Simulation summary

crystal; space group; system; theory; calculated bandgap [eV]; experiment
Ta₃Hf; P4/mmm; -; hybrid DFT (HSE06); 0.00; -
Mg3Ir2RhIn3; P-62m; (10-10) surface, 13.2 Å film; DFT (r2SCAN); 0.00; -
Cs2CaClI3; Immm; (010) surface, 6.0 Å film; DFT-PBEsol; 4.21; -
Al₅Co₄Ta; P4/mmm; (110) slab, t_film = 8.0 Å; mBEEF; 0.00; -
Co₃PdSiGe₃; Cm; (010) slab, t_film = 3.6 Å; DFT-PBEsol; 0.00; -
FeSrCaBaO₆; I4̄; -; vdW-DF; 0.00; -
TiMoSi; Pnma; (001) surface, 8.0 Å film; HISS; 0.00; -
Mo₂WNbC₂; P2₁; -; SOGGA; 0.00; -
Al₁₀IrCuCo₈; P2/m; -; MS1; 0.00; -
BiPO4; Cmcm; (100) surface, 3.5 Å film; r²SCAN+D3(BJ)-ATM; 3.65; bulk BiPO4 (phase not stated): optical gap = 4.2 eV (Tauc-type extrapolation, hydrothermal powder, UV-Vis diffuse reflectance)
AlBiO₃; Pcca; (001) slab, t_film = 14.7 Å; WC; 1.83; -
Mg2LaAu4Zn; R-3m; (11-20) surface, 9.0 Å film; hybrid DFT (HSE06); 0.00; -